First-principles data

compound  space group  system  functional  remark  result
magnesium oxide (MgO)  No. 225  F-Sc pair (FO–ScMg), charge 0, spin 1, about Cs symmetry, nucleus: O with 5 Mg at 2.05 to 2.11 Å and 1 Sc at 2.26 Å, 2.26 Å from the atom with the most spin  PBEsol on HSE06 geometries  the ground state is unsure; not a gapped ground state in this method  isotropic ¹⁷O hyperfine coupling a -11.9 MHz; axial ¹⁷O hyperfine coupling b (A∥ = a + 2b) -0.52 MHz; quadrupole coupling eQVzz/h of ¹⁷O -0.18 MHz; net spin on the atom (in its Voronoi cell) 0.031 electrons
monoclinic HfO2  P21/c  F on O's site next to Sn on Hf's site, charge 0, spin 1/2, on the O site with 3 Hf at a mean 2.08 Å, about C1 symmetry, nucleus: O with 3 Hf at 2.13 to 2.21 Å and 1 Sn at 2.21 Å, 2.21 Å from the atom with the most spin  r2SCAN on HSE06 geometries  this charge is never the stable one; in a test radical the isotropic part was over 25% off the all-electron value  isotropic ¹⁷O hyperfine coupling a -94.7 MHz; axial ¹⁷O hyperfine coupling b (A∥ = a + 2b) -12.7 MHz